DFT results

crystal  symmetry  system  functional  computed band gap [eV]
phosphorus pentaselenide  P21/c, no. 14  lattice parameters and atomic positions from r2SCAN+rVV10  DD-RSH-CAM with spin-orbit coupling  2.3